DFT results

Calculations on a sheet of Zr3Te4S2 with PBEsol (remark: doubtful: the cell and its end members may not have kept one structure) yield an alloy formation energy referenced to the corresponding ZrTe2 and ZrS2 sheets of 9.598 meV per atom.
Calculations on a 2D slab of Zr3TeS5 with SevenNet-l3i5 (machine-learned potential) (remark: doubtful: the cell and its end members may not have kept one structure) yield an alloy formation energy referenced to the corresponding ZrTe2 and ZrS2 sheets of -11.20 meV per atom.